Ge5SiN8 (F-43m), +1% biaxial strain in the (111) plane by PBE => me* 0.39 m_0
Y₂HfTiO₇ (Cm, monoclinic) by r2SCAN => me* 2.44 m_0
cubic KCdF3 (Pm-3m), at 3 GPa by LDA => me* 0.44 m_0
BiGaS₃ (R3c, rhombohedral), at 0.5 GPa by PBEsol (remark: doubtful) => me* 0.93 m_0
hexagonal LiO (P63/mmc), +0.5% uniaxial strain along [11-20] by r2SCAN => me* 0.88 m_0
SnSi4C5 (P3m1), +4.5% uniaxial strain along [11-20], other dimensions held by GFN1-xTB (tight binding) => me* 0.74 m_0
Hf2ZrSiO8 (I-4m2) by r2SCAN => me* 0.62 m_0
Bi₃AlO₆ (R3, rhombohedral) by PBEsol (remark: doubtful) => me* 1.42 m_0
HfPtS₄ (P2/m, monoclinic), +1.6% [001] uniaxial strain by PBE+D3(BJ) => me* 0.42 m_0
AlTaO₄ (Cmmm, orthorhombic) by WC => me* 0.83 m_0
LaAlO₃ (Imma, orthorhombic), (001) in-plane biaxial strain of +3.6%, no out-of-plane cell relaxation by r²SCAN+D4 => me* 0.70 m_0
YInO₃ (R32, rhombohedral) by PBEsol => me* 0.31 m_0
ordered Si₀.₅Ge₀.₅ (R3m, rhombohedral), +0.5% biaxial strain parallel to (112̄0) by PBEsol (remark: doubtful) => me* 0.27 m_0
ordered W₀.₇₅Mo₀.₂₅O₃ (Pmm2, orthorhombic), -2.4% biaxial strain parallel to (001) by PBE (remark: doubtful) => me* 0.25 m_0
YSc₄GaN₆ (Cm, monoclinic), +1% biaxial strain parallel to (100) by PBEsol => me* 0.23 m_0
ZrTiO4 (Cm) by LDA (remark: doubtful) => me* 3.53 m_0